A Br_i center in cobalt monosilicide (No. 198) (under 1 bar of Br2, if no compound forms) was studied in r2SCAN+rVV10 on rescaled r2SCAN geometries (remark: not checked against measurements; the small cell strains the interstitial, raising its energy), where its log10 of the bromine solubility (atoms per host atom) at 100 °C equals -154.4, its log10 of the bromine solubility (atoms per host atom) at 400 °C equals -87.7 and its log10 of the bromine solubility (atoms per host atom) at 800 °C equals -56.8.
A Br_i center in hafnium nitride (No. 225) (Br takes a site of N and pushes that atom out, under 1 bar each of HBr and H2, if no compound forms) was studied in r2SCAN (remark: not checked against measurements; the small cell strains the interstitial, raising its energy), where its log10 of the bromine solubility (atoms per host atom) at 100 °C equals -148.5, its log10 of the bromine solubility (atoms per host atom) at 400 °C equals -84.6 and its log10 of the bromine solubility (atoms per host atom) at 800 °C equals -54.9.
Interstitial Br in ZrN (Fm-3m) (Br takes a site of N and pushes that atom out, under 1 bar each of HBr and H2, if no compound forms) was studied in RPBE on rescaled r2SCAN geometries (remark: not checked against measurements; the small cell strains the interstitial, raising its energy), where its log10 of the bromine solubility (atoms per host atom) at 100 °C equals -133.2, its log10 of the bromine solubility (atoms per host atom) at 400 °C equals -76.1 and its log10 of the bromine solubility (atoms per host atom) at 800 °C equals -49.5.
Within r2SCAN+rVV10 on rescaled r2SCAN geometries, a Br_i center in trinickel aluminide (No. 221) (under 1 bar each of HBr and H2, if no compound forms) (remark: not checked against measurements; run without spin, though r2SCAN would give the crystal moments; the small cell strains the interstitial, raising its energy) is found to have a log10 of the bromine solubility (atoms per host atom) at 100 °C of -90.2, a log10 of the bromine solubility (atoms per host atom) at 400 °C of -52.4 and a log10 of the bromine solubility (atoms per host atom) at 800 °C of -34.9.
Within PBEsol on rescaled r2SCAN geometries, a Br_i center in titanium disilicide (No. 63) (Br takes a site of Si and pushes that atom out, under 1 bar of Br2, if no compound forms) (remark: not checked against measurements; the lowest interstitial has a host atom off its site, which may take a high barrier to reach) is found to have a log10 of the bromine solubility (atoms per host atom) at 100 °C of -102.2, a log10 of the bromine solubility (atoms per host atom) at 400 °C of -58.7 and a log10 of the bromine solubility (atoms per host atom) at 800 °C of -38.5.